| crystal | space group | case | theory | remark | result | lab value |
|---|---|---|---|---|---|---|
| Mg8Rh3Au | #12 | - | DFT-PBEsol | - | ΔHf -0.4 eV/atom | - |
| Zn2SnSeS3 | Cm | - | DFT-PBEsol | - | reciprocal of the direction-averaged inverse hole effective mass 0.363 m_e; median optical transition energy 5.120 eV; mixing energy relative to Zn2SnSe4 and Zn2SnS4 in the P-42m structure 2.642 meV per atom | - |
| BaAu2SiSe4(001) surface | #23 | slab thickness = 8.2 Å | DFT-HSE06 | - | electron affinity 3.4 eV | - |
| GaP | P42/mnm | (001) surface, 3.8 Å film | DFT-r2SCAN | - | surface formation energy 0.7 J/m2 | GaP (F-43m): surface energy = 0.94 J/m² ((110) face, fracture energy, fracture experiments) |
| CuZr2Sb3 | #115 | - | DFT-r2SCAN | - | density of states within about 0.4 eV of the Fermi energy 0.502 states/eV per atom | - |
| CaIrSn(100) surface | #129 | slab thickness = 4.4 Å | DFT-PBEsol | - | surface formation energy 1.0 J/m2 | - |
| FePd2O6 | #162 | 2D sheet, 2 monolayers | rVV10 | doubtful | cleavage energy Ecl 0.5 J/m2 | - |
| GeBiTe3 | #162 | Sb substituting for Bi (Sb(Bi)), sublattice concentration 1/6 | r2SCAN+D3(BJ) | - | lattice constant a 7.347 Å; cell parameter along the c axis 7.433 Å; average distance from the dopant site to its 6 nearest neighbors 3.109 Å; change in cell volume per atom -0.539 % | - |
| In3GaPSb3 | #1 | Si substituting for P (Si(P)), sublattice concentration 1/4 | SG4 | doubtful | ΔE_sub 1.0 eV | - |
| Sb2Te3 | - | 2D sheet | DFT (LDA) | - | valence band maximum below the vacuum level 5.2 eV | - |
| Hf4AuZn3 | #25 | Zr substituting for Hf (Zr(Hf)) (next to 2 Au, 6 Hf and 5 Zn), sublattice concentration 1/16 | DFT-r2SCAN | - | density of states within about 0.4 eV of the Fermi energy 0.790 states/eV per atom | - |
| PdAuAg6 | P-6m2 | neutral Ag interstitial, 24-atom cell, from the pure elements | MACE-MPA-0 (machine-learned potential) | - | E_f 2.7 eV | - |
| ordered LaGa0.8Al0.2(101) surface | #123 | slab thickness = 10.9 Å | DFT-HSE06 | - | E_vac − EF 3.2 eV | - |
| UBi2O6(10-11) surface | #164 | slab thickness = 9.5 Å | DFT-PBEsol | - | surface formation energy 0.4 J/m2 | - |
| CaFeSn3 | #107 | neutral Fe-site vacancy (V(Fe)), supercell size: 25 atoms | DFT-PBEsol | - | density of states within about 0.4 eV of the Fermi energy 0.677 states/eV per atom; spin polarisation in the vicinity of the Fermi level -25.41 %; M_tot per cell 3.629 μ_B; largest local spin magnetic moment μ_spin 1.055 μ_B | - |
| CaNiCuSi2 | #119 | - | MS-B86bl | - | density of states within about 0.4 eV of the Fermi energy 0.465 states/eV per atom | - |
| Ga2TeS | - | sheet | DFT (LDA) | - | electron affinity 4.6 eV | - |
| TaRhNiCu(100) surface | #119 | slab thickness = 7.6 Å | DFT-PBEsol | - | surface formation energy 2.8 J/m2 | - |
| MoRu2Al | #123 | - | vdW-DF3-opt1 | - | theoretical E_gap 0.0 eV | - |
| WInO4 | Cmmm | (010) surface, 7.0 Å film | r2SCAN+rVV10 | - | E_vac − EF 4.6 eV | - |
| W4Rh5Zn(101) surface | #123 | slab thickness = 10.9 Å | DFT-HSE06 | - | density of states within about 0.2 eV of the Fermi energy 0.536 states/eV per atom | - |
| Sr6MgAg | I4/mmm | (100) surface, 8.6 Å film | DFT-r2SCAN | - | E_vac − EF 2.6 eV | - |
| Mo2VO6 | P42/mnm | (001) surface, 12.5 Å film | DFT-r2SCAN | doubtful: the cell's symmetry or starting geometry may have kept it from a lower structure | vertical distance between the film's topmost and bottommost nuclei 11.43 Å; smallest interatomic separation 1.857 Å | - |
| ordered In0.5Al0.5S | #140 | neutral Al self-interstitial (Al(i)), supercell size: 32 atoms | DFT-r2SCAN | - | maximum host-atom displacement 0.821 Å | - |
| Ca6Zn5Sn | #71 | - | PET-OMat-S (machine-learned potential) | - | ΔHf -0.3 eV/atom | - |
| Ta5V5Ge6 | #38 | Ga substituting for Ge (Ga(Ge)) (site 2 of 4), sublattice concentration 1/12 | r2SCAN+SOC | - | density of states within about 0.4 eV of the Fermi energy 0.576 states/eV per atom | - |
| InGaZnO4 | #160 | Fe substituting for Zn (Fe(Zn)), sublattice concentration 1/4 | r2SCAN+rVV10 | doubtful: the moment doesn't fit the electron count, so bands are partly filled on this k-mesh | M_tot per cell 4.469 μ_B; largest local spin magnetic moment μ_spin 3.686 μ_B | - |
| GeSi3C3Sn | #156 | neutral Si antisite on the Ge site (Si(Ge)) (site 1 of 2), 48-atom cell, chemical potentials of the pure elements | BEEF-vdW | doubtful: it includes the strain energy of another functional's geometry | E_f -0.5 eV | - |
| Zr3CAs(110) surface | #63 | slab thickness = 13.3 Å | DFT-r2SCAN | - | theoretical E_gap 0.0 eV | - |
| Ti3Te4 | C2/m | (110) surface, 3.6 Å film | DFT-HSE06 | doubtful | theoretical smallest direct gap 0.437 eV | - |
| InGa5S6 | #156 | Cd substituting for In (Cd(In)), sublattice concentration 1/4 | HSE06+D3(BJ) | - | theoretical widest gap in the density of states around EF 1.878 eV; M_tot per cell 1 μ_B; largest local spin magnetic moment μ_spin 0.103 μ_B | - |
| pyrochlore Ca2Nb2O7 | - | Sr substituting for Ca (Sr(Ca)), sublattice concentration 1/8 | DFT-HSE06 | - | theoretical widest gap in the density of states around EF 2.866 eV; theoretical gap between the highest occupied and lowest unoccupied levels 2.866 eV | undoped Ca2Nb2O7 (phase not stated): band gap = 4.3 eV (powder) |